Calculated properties

formula & system & theory & remark & result \\
\hline
Si3≡C• dangling bond near the SiO$_{2}$/4H-SiC polar-face interfaces, model 4 & distance from interface 2 1.0 Å, within 4H-SiC, (000-1) C-face in contact with SiO$_{2}$ & TASK & one site in one model; the same calculation in HSE06 failed its lab check & (0/-1) charge transition level above the VBM of 4H-SiC 1.26 eV \\
a C dangling bond (backed by three Si) near the interface of Al2O3 on 4H-SiC(0001) & 1.0 Å into the 4H-SiC from interface 2, the C face, (000-1), of 4H-SiC against Al2O3 & TASK & one site in one model; one charge is only metastable; the same calculation in HSE06 failed its lab check & (+1/0) charge transition level above the VBM of 4H-SiC -0.43 eV \\